crystal & symmetry & functional & result \\
\hline
K8NbPbAs5 & C2/c & r2SCAN+rVV10 & average partial charge on potassium by Bader partitioning 0.75 e; average partial charge on niobium by Bader partitioning 1.30 e; average partial charge on lead by Bader partitioning 0.06 e; average partial charge on arsenic by Bader partitioning -1.47 e \\
Mn2FeIr9 & P4/mmm & r²SCAN & average partial charge on manganese by Bader partitioning 1.03 e; average partial charge on iron by Bader partitioning 0.91 e; average partial charge on iridium by Bader partitioning -0.33 e \\
Ag3Cl3F & Cmcm & r2SCAN+rVV10 & average partial charge on silver by Bader partitioning 0.76 e; average partial charge on chlorine by Bader partitioning -0.53 e; average partial charge on fluorine by Bader partitioning -0.71 e \\
β-manganese orthogermanate & - & r2SCAN+U & average partial charge on manganese by Bader partitioning 1.54 e; average partial charge on germanium by Bader partitioning 2.43 e; average partial charge on oxygen by Bader partitioning -1.38 e \\
Sc2Pd3Au3 & R32 & r²SCAN & average partial charge on scandium by Bader partitioning 1.70 e; average partial charge on palladium by Bader partitioning -0.51 e; average partial charge on gold by Bader partitioning -0.62 e \\
Rb3VO2S2 & Fmm2 & r2SCAN+rVV10 & average partial charge on rubidium by Bader partitioning 0.83 e; average partial charge on vanadium by Bader partitioning 1.97 e; average partial charge on oxygen by Bader partitioning -1.07 e; average partial charge on sulfur by Bader partitioning -1.16 e \\
RbEuBeF6 & P21/m & r²SCAN & average partial charge on rubidium by Bader partitioning 0.92 e; average partial charge on europium by Bader partitioning 2.35 e; average partial charge on beryllium by Bader partitioning 1.78 e; average partial charge on fluorine by Bader partitioning -0.84 e \\
Mg2Ir3Zn & P63/mmc & r²SCAN & average partial charge on magnesium by Bader partitioning 1.64 e; average partial charge on iridium by Bader partitioning -1.21 e; average partial charge on zinc by Bader partitioning 0.35 e \\
Rb3Y3PuSe8 & R-3m & r2SCAN+rVV10 & average partial charge on rubidium by Bader partitioning 0.80 e; average partial charge on yttrium by Bader partitioning 1.97 e; average partial charge on plutonium by Bader partitioning 1.84 e; average partial charge on selenium by Bader partitioning -1.27 e \\
Ti3TaSn2 & Cmmm & r²SCAN & average partial charge on titanium by Bader partitioning 0.96 e; average partial charge on tantalum by Bader partitioning -0.42 e; average partial charge on tin by Bader partitioning -1.22 e \\
Ir3PdSn4 & P2/m & r²SCAN & average partial charge on iridium by Bader partitioning -0.96 e; average partial charge on palladium by Bader partitioning -0.54 e; average partial charge on tin by Bader partitioning 0.86 e \\
Cu5ZnGa2 & I4/mmm & r²SCAN & average partial charge on copper by Bader partitioning -0.11 e; average partial charge on zinc by Bader partitioning 0.23 e; average partial charge on gallium by Bader partitioning 0.15 e \\